Q: What does DFT (PBEsol) give for Co4Mn3 in #166?
A: The density of states within about 0.2 eV of the Fermi level is 1.619 states/eV per atom.

Task: estimate the hybrid DFT (HSE06) result for SnMoS2Se2 in Pm (at 2 GPa).
Answer: density of states within about 0.2 eV of the Fermi level 0.171 states/eV per atom

Task: estimate the DFT (r2SCAN) result for MnCo7 in I4/mmm.
Answer: density of states within about 0.2 eV of the Fermi level 0.799 states/eV per atom, spin polarisation near the Fermi level -66.00 % and largest spin moment on one atom 3.237 μB

Q: What does DFT (r2SCAN) give for Ru5Mo3 in #123 (at the lattice parameters of W5Mo3)?
A: The density of states within about 0.2 eV of the Fermi level is 0.920 states/eV per atom.

Q: What does hybrid DFT (HSE06) give for Rh8Cu in #139?
A: The density of states within about 0.2 eV of the Fermi level is 0.998 states/eV per atom.

Task: estimate the DFT (r2SCAN) result for Ti3Mo5 in #123.
Answer: density of states within about 0.2 eV of the Fermi level 1.050 states/eV per atom

Task: estimate the MS-B86bl result for Zr4AuHgC2 in #187.
Answer: density of states within about 0.2 eV of the Fermi level 0.593 states/eV per atom

Task: estimate the SCAN result for VNiGe in P-6m2 (+4.5% shear strain between [0001] and [1-100]).
Answer: density of states within about 0.2 eV of the Fermi level 0.998 states/eV per atom and mean Fermi velocity 1.900 10⁵ m/s

Q: What does hybrid DFT (HSE06) give for Mo4N3 in I4/mmm?
A: The density of states within about 0.2 eV of the Fermi level is 0.699 states/eV per atom.

Task: estimate the MVS result for TaHf2Se6 in #12.
Answer: density of states within about 0.2 eV of the Fermi level 0.308 states/eV per atom

Task: estimate the SCAN+rVV10 result for PdSn in #191 (remark: doubtful).
Answer: density of states within about 0.2 eV of the Fermi level 0.549 states/eV per atom

Q: What does DFT (r2SCAN) give for PdPb4 in Ccce (remark: doubtful)?
A: The density of states within about 0.2 eV of the Fermi level is 0.383 states/eV per atom.

Task: estimate the TASK result for WMnGaC in #187.
Answer: density of states within about 0.2 eV of the Fermi level 0.433 states/eV per atom, spin polarisation near the Fermi level -10.16 % and largest spin moment on one atom 2.793 μB

Q: What does MS2 give for In3NbP2Cl2 in #42?
A: The density of states within about 0.2 eV of the Fermi level is 0.107 states/eV per atom.

Task: estimate the MN15-L result for TaMoC2 in #187.
Answer: density of states within about 0.2 eV of the Fermi level 0.486 states/eV per atom and mean Fermi velocity 3.786 10⁵ m/s

Q: What does DFT (LDA) give for B2 yttrium phosphide?
A: The density of states within about 0.2 eV of the Fermi level is 0.492 states/eV per atom.

Task: estimate the OFR2 result for TaWRuNi5 in #38.
Answer: density of states within about 0.2 eV of the Fermi level 0.659 states/eV per atom

Q: What does DFT (r2SCAN) give for In3Al2N4As in #44 ((001) plane strained biaxially by +0.8%)?
A: The density of states within about 0.2 eV of the Fermi level is 0.080 states/eV per atom, the energy relative to the unstrained cell is 0.908 meV/atom and the mean in-plane stress, positive in tension is 1.215 GPa.

Task: estimate the DFT (LDA) result for W3Co2Al3 in #189.
Answer: density of states within about 0.2 eV of the Fermi level 0.668 states/eV per atom

Q: What does BEEF-vdW give for La4RhAg3 in #25?
A: The density of states within about 0.2 eV of the Fermi level is 1.003 states/eV per atom.

Q: What does hybrid DFT (HSE06) give for HfCuSiAs in #129 (shear strain of +2.25% between the [001] and [100] directions)?
A: The density of states within about 0.2 eV of the Fermi level is 0.102 states/eV per atom.

Task: estimate the vdW-DF3-opt2 result for NbNiSi3 in #65 (uniaxial strain ∥ [001]: +1.6%).
Answer: density of states within about 0.2 eV of the Fermi level 0.496 states/eV per atom

Task: estimate the rev-vdW-DF2 result for Ni2CrSe4 in P-42m.
Answer: density of states within about 0.2 eV of the Fermi level 1.094 states/eV per atom

Task: estimate the BLYP result for diiron carbide (Fe2C) in #140.
Answer: density of states within about 0.2 eV of the Fermi level 0.793 states/eV per atom, spin polarisation near the Fermi level -37.21 % and largest spin moment on one atom 1.770 μB